DFT results

melt-quenched amorphous InGaZnO4 (quench rate 270 K/ps), O atom (bonded to 1 In and 2 Ga; 3.10 Å from the defect) at an O vacancy (charge 0; the missing O was bonded to 2 Ga and 1 Zn; nearest metals Zn at 1.6 Å, Ga at 1.8 Å, Ga at 1.8 Å, Zn at 3.2 Å and In at 3.4 Å) / HSE06 on r²SCAN geometries (remark: such values missed their lab check; a learned potential made the glass) / ¹⁷O NMR quadrupolar coupling parameter C_Q: 5.94 MHz